Cu3AsSe4 (space group I-42m); rev-vdW-DF2 (remark: doubtful: it includes the strain energy of another functional's geometry); formation energy from the elements -0.12 eV/atom [measured: formation enthalpy -0.2037 eV/atom (298 K, EMF)]
AgRhS2 (space group R3m); SOGGA; formation energy from the elements -0.34 eV/atom
AsNi5Si (space group #123); BEEF-vdW; formation energy from the elements -0.33 eV/atom
Ba4BrSbSe2 (space group #139); r2SCAN+rVV10 (remark: doubtful: it includes the strain energy of another functional's geometry); formation energy from the elements -2.11 eV/atom
Sc5AlN6 (space group P2/m); r2SCAN meta-GGA; formation energy from the elements -2.03 eV/atom
MgPt2SrTi (space group #119); PET-OMat-S (machine-learned potential); formation energy from the elements -0.76 eV/atom
CaMn2As2 (space group P21/m); r2SCAN meta-GGA (remark: doubtful); formation energy from the elements -0.75 eV/atom
CdHg3S2Te2 (space group Amm2); DFT-LDA; formation energy from the elements -0.25 eV/atom
CaCl4CsRb (space group #107); MS2; formation energy from the elements -2.31 eV/atom
Hf2Si2TeSe (space group P4mm); LDA+SOC (remark: doubtful: it includes the strain energy of another functional's geometry); formation energy from the elements -0.93 eV/atom
AlCu2Ni2 (space group #139); r2SCAN meta-GGA; formation energy from the elements -0.26 eV/atom
In3BP2Sb2 (space group Cm); rSCAN (remark: doubtful: it includes the strain energy of another functional's geometry); formation energy from the elements 0.04 eV/atom
As3LiSi2 (space group #44); r2SCAN meta-GGA; formation energy from the elements -0.27 eV/atom
Hf2Zr3Cu (space group P4/mmm); GGA-PBEsol; formation energy from the elements -0.05 eV/atom
B4Ca2Co4NO (space group #65); DFT-LDA (remark: doubtful: it includes the strain energy of another functional's geometry); formation energy from the elements -0.93 eV/atom
BaPt2Zn2 (space group #139); optPBE-vdW; formation energy from the elements -0.71 eV/atom
B2NbV (space group #38); HSE06 hybrid DFT; formation energy from the elements -0.91 eV/atom
AsTiV (space group #129); MACE-MPA-0 (machine-learned potential); formation energy from the elements -0.39 eV/atom
Ta2MoCo (space group P4/mmm); PET-OMat-S (machine-learned potential); formation energy from the elements -0.16 eV/atom
HfSi (space group #63); HSE06 hybrid DFT (remark: doubtful: it includes the strain energy of another functional's geometry); formation energy from the elements -0.87 eV/atom [measured: HfSi (Pnma): formation enthalpy -34 kcal/mol (298 K, listed as formation energy)]
BaCd3O4 (space group #65); GGA-PBEsol; formation energy from the elements -1.27 eV/atom
Ag2I4Zn (space group #82); DFT-LDA; formation energy from the elements -0.65 eV/atom
Mg2ScZn (space group #216); DFT-LDA; formation energy from the elements -0.15 eV/atom
AlN2Sc (space group #99); SCAN (remark: doubtful: it includes the strain energy of another functional's geometry); formation energy from the elements -1.73 eV/atom